Calculated properties

Calculations on Al₂STe₂ (space group Imm2) with PBEsol yield a me* of 0.38 mₑ.
Calculations on C₄Cl₃CoO₄Si (space group R3) with rVV10 yield a me* of 3.52 mₑ.
Calculations on B₇N₂P₅ (space group I-4m2) with AM05 yield a me* of 0.31 mₑ.
Calculations on AgBi₂S₃Cl (space group P2₁/m) ((001)-plane biaxial strain: -2%) with rSCAN yield a me* of 0.34 mₑ.
With PBEsol, we obtain for YAlCO (space group R-3m) (-0.8% axial strain in the [11-20] direction) (remark: doubtful) a me* of 0.37 mₑ.
Calculations on Zn₆SnS₃Se₄ (space group Cm) with LDA (remark: doubtful) yield a me* of 0.40 mₑ.
With GLLB-SC, we obtain for BaTiO3 (space group Amm2) (+3.6% shear strain between [001] and [010]) a me* of 0.96 mₑ. As measured, unstrained BaTiO3 (phase not stated) has an electron mass of 10 m_e (smallest effective mass, slightly oxygen-deficient).
Calculations on As3Cl14Br (space group I4/m) with PBEsol yield a me* of 0.38 mₑ.
Calculations on Mg2Hg3Te5 (space group I-4m2) with r2SCAN yield a me* of 0.07 mₑ.
With rMGGAC, we obtain for 2H-silver aluminate a me* of 0.53 mₑ.
With SCAN+rVV10, we obtain for Zn₂In₂S₂Se₃ (space group P-3m1) a me* of 0.13 mₑ.
With PBEsol, we obtain for Ti₂GeSiO₈ (space group I-4) (remark: doubtful) a me* of 3.11 mₑ.
Calculations on GaAlPAs (space group P3m1) with PBEsol+D3(BJ) yield a me* of 0.25 mₑ.
With rVV10, we obtain for C₂H₁₈CdN₂O₁₂S₂ (space group P-1) ((001)-plane biaxial strain: -0.8%) a me* of 0.81 mₑ.
Calculations on C12H32N2O9 (space group C2) with rVV10 (remark: doubtful) yield a me* of 6.18 mₑ.
With PBEsol+D3(BJ), we obtain for C₁₂H₂₄N₂S₂ (space group P-1) a me* of 3.49 mₑ.
Calculations on Zn₆STe₅ (space group P3m1) with PBEsol yield a me* of 0.12 mₑ.
With rVV10, we obtain for Al₂CS (space group P-4m2) a me* of 0.28 mₑ.
With PBEsol, we obtain for Ag₆AsPS₆ (space group R3) a me* of 0.45 mₑ.
With r2SCAN, we obtain for B₂Al₃As₄Sb (space group Imm2) (remark: doubtful) a me* of 0.21 mₑ.
With r2SCAN, we obtain for Al₅P₂AsSb₂ (space group Imm2) (pressure: 3 GPa) (remark: doubtful) a me* of 0.31 mₑ.
With AK13, we obtain for Rb₂SrCdSb₂ (space group P-4m2) a me* of 0.34 mₑ.
Calculations on ordered In₀.₇₅Ga₀.₂₅S (space group Cm) ((100)-plane biaxial strain: -2%) with rev-vdW-DF2 yield a me* of 0.16 mₑ.
Calculations on Mg₂LuSbO₆ (space group R3) with PBEsol yield a me* of 0.39 mₑ.